DFT results

Calculations on (CH₃)₃CNH₂/Ru(0001) (methylcyclopentadienyl precoverage 1.9 nm⁻²) (slab cell with a surface area of 1.59 nm²) with rev-vdW-DF2 yield a shortest bond from adsorbate N to surface Ru of 2.25 Å, a longest C-C bond length within the adsorbate of 1.54 Å and a C-N bond length within the adsorbate of 1.50 Å.